Calculated properties

| Formula | Symmetry | Case | Functional | Remark | Result |
|---|---|---|---|---|---|
| ferroelectric orthorhombic hafnia | - | ruthenium interstitial defect, in the lowest form on its migration path | GGA-PBEsol | a rival form or path lies close; not checked against measurements | relaxation volume at charge +2, Fermi level at the top of the valence band 18.7 Å3; relaxation volume for q = +2, EF at the CBM 22.4 Å3 |
| indium(III) phosphide | - | defect pair of a hydrogen interstitial defect and a missing indium atom, in its lowest form at each charge | HSE06 | - | relaxation volume at charge -1, Fermi level at the top of the valence band -7.5 Å3; relaxation volume for q = -1, EF at the CBM -21.7 Å3; biaxial strain coefficient of the defect formation energy ((001) plane, tensile positive), lowest value over all orientations, charge state -1, Fermi energy at the valence-band edge 14 meV/%; biaxial strain coefficient of the defect formation energy ((001) plane, tensile positive), highest value over all orientations, charge state -1, Fermi energy at the valence-band edge 38 meV/%; dE_f/dε for uniaxial stress ∥ [110] (ε > 0 in tension, q = -1, EF = E_VBM, min. over orientations) -5 meV/%; maximum strain derivative of the defect formation energy over orientations, uniaxial tension along [110], charge state -1, Fermi level at the VBM 25 meV/% |
| Ag | Fm-3m | Au on Ag's site | RPBE | the same calculation in PBEsol missed its lab check | relaxation volume ΔV_rel -0.4 Å3; formation energy sensitivity to equibiaxial tensile strain in the (111) plane, ∂E_form/∂ε 2 meV/%; dE_f/dε (uniaxial stress ∥ [100], tensile ε > 0) 0 meV/% |
| 4H-silicon carbide | - | iron interstitial defect, in its lowest form at each charge | r²SCAN | not checked against measurements | relaxation volume at charge +2, Fermi level at the top of the valence band 5.5 Å3; relaxation volume for q = +2, EF at the CBM 6.2 Å3; dΔE_f/dε for (001) in-plane biaxial strain (positive in tension), q = +2, εF = 0 at the VBM -247 meV/%; slope of defect formation energy vs. tensile strain, uniaxial stress along [100], charge +2, Fermi level at the valence band edge -99 meV/% |
| molybdenum | - | zirconium–vacancy pair, in the lowest form on its migration path | r²SCAN | the same calculation in PBEsol missed its lab check | relaxation volume ΔV_rel -0.4 Å3 |
| IGZO | P2/m, monoclinic | defect pair of antisite zinc on the gallium sublattice and a tungsten atom occupying an indium lattice site, with its cations ordered, in its lowest form at each charge | HSE06 | not checked against measurements | defect relaxation volume for q = 0 0.7 Å3 |
| B2 NiAl | Pm-3m | P on Al's site | RPBE | not checked against measurements | relaxation volume ΔV_rel -2.0 Å3; formation energy sensitivity to equibiaxial tensile strain in the (001) plane, ∂E_form/∂ε 13 meV/%; dE_f/dε (uniaxial stress ∥ [100], tensile ε > 0) 4 meV/% |
| nickel disilicide | Fm-3m, cubic | scandium atom occupying a nickel lattice site | GGA-PBEsol | not checked against measurements | relaxation volume ΔV_rel 19.8 Å3; formation energy sensitivity to equibiaxial tensile strain in the (001) plane, ∂E_form/∂ε -113 meV/%; dE_f/dε (uniaxial stress ∥ [100], tensile ε > 0) -33 meV/% |